First-principles data

| crystal | symmetry | method | highest phonon frequency [cm-1] | highest longitudinal phonon frequency at gamma [cm-1] | mean phonon frequency [cm-1] | Debye temperature of the mean phonon frequency [K] | widest phonon gap [cm-1] | zero point energy [meV/atom] |
|---|---|---|---|---|---|---|---|---|
| La2Hf2O5S2 | I4/mmm | r²SCAN | 962 | 962 | 282 | 541 | 85 | 52.5 |